## Pb2SnS2Te [P3m1]
DFT (PBEsol) results
E_form: -0.45 eV/atom

## ordered Al0.5In0.5F2 [C2/c, No. 15]
PET-MAD-S 1.6 (machine-learned potential) results
G_VRH: 20.67 GPa
E_VRH: 53.78 GPa
Poisson's ratio (Voigt–Reuss–Hill average): 0.301
longitudinal sound velocity vl (polycrystalline): 4.000 km/s
transverse elastic wave velocity in the polycrystal: 2.134 km/s
ΘD (elastic): 299.7 K